First-principles data

[DFT (PBE)] rhombohedral LuMnNi4In2 [R-3m, rhombohedral]: DOS within ~0.2 eV of E_F = 0.593 states/eV per atom, spin polarisation near the Fermi level = -22.09 %, max. atomic spin moment m_s = 3.608 μB
[r2SCAN meta-GGA] monoclinic Ni2Cu3 [C2/m, monoclinic], -1.2% biaxial strain in the (001) plane (remark: doubtful): DOS within ~0.2 eV of E_F = 0.700 states/eV per atom
[PW91] WTa7 [P2/m]: DOS within ~0.2 eV of E_F = 1.181 states/eV per atom
[LAK] Hg3Te2S [P-3m1], on the lattice of In3Te2S (remark: doubtful): DOS within ~0.2 eV of E_F = 0.486 states/eV per atom
[DFT (PBE)] rhombohedral ScPt2In3 [R3m, rhombohedral]: DOS within ~0.2 eV of E_F = 0.531 states/eV per atom
[rev-vdW-DF2] CoGeH3 [Cmcm], on the lattice of CoSnH3: DOS within ~0.2 eV of E_F = 0.493 states/eV per atom
[DFT (PBEsol)] trigonal CSi7 [P3m1, trigonal], at 6 GPa: DOS within ~0.2 eV of E_F = 0.118 states/eV per atom
[DFT (PBEsol)] B2 ruthenium aluminide, +1% biaxial strain in the (111) plane, other dimensions held: DOS within ~0.2 eV of E_F = 0.812 states/eV per atom, mean Fermi velocity ⟨v_F⟩ = 5.464 10⁵ m/s, strain energy E_s = 4.093 meV/atom, direction-averaged in-plane stress σ_ip (positive for tension) = 5.031 GPa